DFT results

Within r²SCAN, ThCr2Si2-type SrPd2Sb2(103) surface is found to have a surface formation energy of 0.53 J m-2.

Ho1 Pd3 S4(111) surface (Pm-3n) was studied in r²SCAN, where its surface formation energy equals 0.83 J m-2.